Computed values

| Formula | Case | Theory | Remark | Core-level Ga 2p binding-energy shift (relative to its element's mean in the defect-free film) [eV] |
|---|---|---|---|---|
| a-InGaZnO (In:Ga:Zn = 1:4:1) | Ga atom (neighbours O at 1.82, 1.86, 1.87 and 1.91 Å; nearest metal In at 3.16 Å; 2.28 Å from the defect) at an O vacancy (charge +2; the missing O was bonded to 2 Ga and 1 Zn; nearest metals Zn at 2.0 Å, Ga at 2.3 Å, Ga at 2.6 Å, In at 3.0 Å and Ga at 3.7 Å) | LAK ΔSCF on r²SCAN geometries | not checked against measurements; a learned potential made the glass; includes a lasting rearrangement of the glass; without the cell's charged background, about 0.2 eV higher per unit of positive charge | -0.34 |